Simulation summary

With PBEsol, we obtain for randomly distributed Ti vacancies in TiN (space group Fm$\bar{3}$m) (defect-to-lattice-site ratio 12.0:100, corresponding to 24% of the titanium positions) a mass density of 4.54 g cm⁻³ and a (V − V$_{perfect}$)/V$_{perfect}$ at equal number of lattice sites (uncertainty ≥ 0.5 pp) of -1.3 %. With LAK on r2SCAN geometries, we obtain for a Ga atom (bonded to 5 O; to 4 O without the defect; 3.28 Å from the defect) at an O vacancy holding one H (charge -1; as H on metal; the missing O was bonded to 2 In and 1 Zn; nearest metals In at 1.7 Å, In at 2.1 Å, Zn at 2.1 Å, In at 3.4 Å and In at 3.5 Å) in amorphous multicomponent oxide with In, Ga and Zn cations in a mole ratio of 4:2:3 (remark: such values missed their lab check; a learned potential made the glass; metals trap two of the electrons, and in HSE06 such forms are almost never as stable as charge +1; the sign means little, as η is near 1) a ⁷¹Ga quadrupolar coupling constant C_Q of -17.3 MHz.